Computed values

Q: What does GW (G0W0 from r²SCAN) give for Li2B2S5 (Cmcm) (start: r²SCAN)?
A: The theoretical band gap is 4.35 eV.

Q: What does Boltzmann equation in r²SCAN+U, with Ca's mass set to 24.3 give for CaV2(PO4)2F2 (No. 5) (temperature: 300, mass of: Ca, mass: 24.3)?
A: The mean width of the phonons, as a share of their frequency, at 300 K by the Boltzmann equation in r2SCAN+U, with one element's mass changed is 8.35 %.

Q: What does r²SCANh give for Sr6YAl(BO3)6 (No. 148)?
A: The static dielectric constant is 10.0.

Task: estimate the r2SCAN meta-GGA result for Mo3Al4Si2 (No. 5).
Answer: density 5.75 g/cm³, energy above competing phases 69 meV/atom, cohesive energy 4.84 eV/atom and states at Fermi level 0.49 per eV per atom